Simulation summary

1. monoclinic TiTaS4 [P2/m]: r²SCAN+rVV10 magnetization M 0.00 μB per atom
2. cubic Gd4Ir7Si6 [Im-3m]: DFT (PBE) magnetization M 0.00 μB per atom
3. tetragonal Sr3Mn4Rh2As6 [I4/mmm]: r2SCAN meta-GGA magnetization M 0.00 μB per atom
4. WNi2Ir [I4/mmm]: r2SCAN meta-GGA magnetization M 0.00 μB per atom
5. HfSe3 [P21/m]: HSE06+D3 magnetization M 0.00 μB per atom
6. trigonal Li2TeBr6 [P-31m]: r²SCAN+rVV10 magnetization M 0.00 μB per atom
7. trigonal Li2LaCuAs2 [P3m1]: r2SCAN meta-GGA magnetization M 0.00 μB per atom
8. cubic neodymium dodecaboride [Fm-3m]: DFT (PBE) (remark: 4f moments left out) magnetization M 0.00 μB per atom
9. triclinic Cs2Li2PbO4 [P-1]: r2SCAN meta-GGA magnetization M 0.00 μB per atom
10. monoclinic VSiP [C2/m]: r2SCAN meta-GGA magnetization M 0.00 μB per atom
11. orthorhombic BaSrPdF6 [Aea2]: r2SCAN meta-GGA magnetization M 0.00 μB per atom
12. V2FePt3 [P4/nmm]: r2SCAN meta-GGA magnetization M 0.00 μB per atom
13. orthorhombic CoAsO4 [Imma]: r²SCAN+U magnetization M 0.00 μB per atom
14. orthorhombic KAg2BS3 [Imm2]: r²SCAN+rVV10 magnetization M 0.00 μB per atom
15. trigonal AgGaP2S6 [P-31c]: r²SCAN+rVV10 magnetization M 0.00 μB per atom
16. monoclinic HfTi3Ni4 [Pm]: r2SCAN meta-GGA magnetization M 0.00 μB per atom
17. Y2MnS4 [Cmc21]: DFT (PBE) magnetization M 0.00 μB per atom
18. tetragonal CaMnF4 [I4/mcm]: r²SCAN+U magnetization M 0.00 μB per atom
19. tetragonal EuPd2Cd2 [I4/mmm]: r2SCAN meta-GGA magnetization M 1.40 μB per atom
20. monoclinic LaYNCl3 [P21/m]: HSE06 hybrid DFT magnetization M 0.00 μB per atom
21. monoclinic KOs(PO4)2 [C2/m]: HSE06 hybrid DFT magnetization M 0.00 μB per atom
22. triclinic (H2SO4)2(N3S4)(HSO4) [P1]: r²SCAN+D4 magnetization M 0.00 μB per atom
23. hexagonal LiLuIn [P-62m]: r2SCAN meta-GGA magnetization M 0.00 μB per atom
24. Gd3CNH2 [R3m]: r2SCAN meta-GGA magnetization M 3.00 μB per atom